Simulation summary

| compound | symmetry | system | functional | largest lasting moment of a d shell in the paramagnet [μB] | largest instantaneous moment of a d shell [μB] |
|---|---|---|---|---|---|
| MgRuPb2O6 | No. 12 | gallium-on-lead substitution (GaPb), sublattice concentration 1/6 | PBEsol+DMFT | 2.203 | 2.559 |
| GdFeO3-type BiMnO3 (001) surface | - | film thickness 10.8 Å | PBEsol+DMFT | 3.895 | 3.982 |
| Au2Pd3Sn2 | C2/m | - | PBEsol+DMFT | 0.000 | 0.651 |
| 2H-ScCuO2 | P63/mmc | V substituting for Sc, 1 in 8 | PBEsol+DMFT | 1.951 | 2.145 |